Simulation summary

formula, functional, remark, activation energy for penetration of the sheet from its lowest-energy site [eV]
one Ga atom on free-standing pristine monolayer 1H-WSe2, RPBE on r2SCAN+rVV10 geometries, not checked against measurements, 4.15
one Sr atom on free-standing monolayer 1H-MoSe2 with one Mo vacancy, r2SCAN+rVV10, not checked against measurements; leaving the opening costs more, 1.65
one Sb atom on free-standing monolayer 1H-MoTe2 with one Mo vacancy, HSE06+rVV10 on r2SCAN+rVV10 geometries, not checked against measurements; leaving the opening costs more, 2.28
"V/1H-MoTe2 monolayer with one upper-face Te monovacancy (one V atom, no substrate)", r2SCAN+rVV10, not checked against measurements; the top is a crossing of two electronic states; assumes that the spin changes freely; leaving the opening costs more, 2.55
"one gallium atom on an unsupported 1T-HfS2 monolayer with two sulfur vacancies, one on each side, at the closest possible distance", r2SCAN+rVV10, not checked against measurements; may not be converged; assumes that the spin changes freely, 0.27
single Sb atom on freestanding GaS monolayer with one S vacancy in the top S layer, rev-vdW-DF2 on r2SCAN+rVV10 geometries, not checked against measurements; may not be converged, 3.53
"one Pt atom on free-standing pristine monolayer 1H-WSe2, at 4% biaxial tension", rev-vdW-DF2 on r2SCAN+rVV10 geometries, not checked against measurements; the top is a crossing of two electronic states; assumes that the spin changes freely, 1.14
one Hf atom on free-standing monolayer 1H-MoS2 with Re in place of one Mo, r2SCAN+rVV10, not checked against measurements; a lower state that displaces an atom of the sheet isn't counted, 2.28